Computed values

Compound & Space group & Functional & Result \\
\hline
La2Rh3AuGe4 & P-4m2 & r2SCAN meta-GGA & shear modulus 24.0 GPa; Young's modulus 67.7 GPa; Poisson ratio 0.41; density 9.29 g/cm³; hydrostatic bulk modulus 129 GPa; universal anisotropy index 11 \\
RbTiSe3 & P-1 & HSE06 hybrid DFT & theoretical least direct gap 1.48 eV; theoretical band gap with spin-orbit coupling 1.41 eV \\